First-principles data

PBE predicts that ordered SrZr$_{0.5}$Ti$_{0.5}$O$_3$ (P4/mmm) (remark: doubtful) has an E$_f$ of -3.20 eV per atom.

PET-OMAD-S (machine-learned potential) gives SbAlP$_2$ (R3m) an E$_f$ of -0.04 eV per atom.

PBE+U gives Ag5CrNi4O10 (P-1) an E$_f$ of -0.90 eV per atom.

PBEsol predicts that In3Al3P4As2 (Cm) has an E$_f$ of -0.34 eV per atom.